DFT results

| compound | symmetry | theory | result |
|---|---|---|---|
| MnPtSi | Pnma, no. 62 | r²SCAN | first-neighbor distance r(Pt–Si) 2.35 Å; first-neighbor distance r(Mn–Si) 2.59 Å |
| K2NiMnS4 | Fddd, no. 70 | r²SCAN | first-neighbor distance r(Mn–S) 2.19 Å; first-neighbor distance r(Ni–S) 2.20 Å; first-neighbor distance r(K–S) 3.35 Å |
| CsUBr6 | R-3m, no. 166 | r²SCAN+U | first-neighbor distance r(U–Br) 2.69 Å; first-neighbor distance r(Cs–Br) 3.93 Å |
| GdAt2Cl | C2/m | r²SCAN+rVV10 | first-neighbor distance r(Gd–Cl) 2.68 Å; first-neighbor distance r(Gd–At) 3.14 Å |
| MnPd3Au2 | Cmmm, no. 65 | r²SCAN | first-neighbor distance r(Mn–Pd) 2.70 Å; first-neighbor distance r(Pd–Au) 2.73 Å |
| K3NbO(HF2)F5 | C2/c, no. 15 | r²SCAN | first-neighbor distance r(H–F) 1.13 Å; first-neighbor distance r(Nb–O) 1.75 Å; first-neighbor distance r(Nb–F) 1.96 Å; first-neighbor distance r(K–F) 2.59 Å |
| Sc2TiPd9 | P4/mmm, no. 123 | r²SCAN | Pd–Pd nearest-neighbor distance 2.73 Å; first-neighbor distance r(Ti–Pd) 2.73 Å; first-neighbor distance r(Sc–Pd) 2.79 Å |
| LiPbBiF8 | I-4 | r²SCAN | first-neighbor distance r(Li–F) 1.90 Å; first-neighbor distance r(Pb–F) 2.10 Å; first-neighbor distance r(Bi–F) 2.35 Å |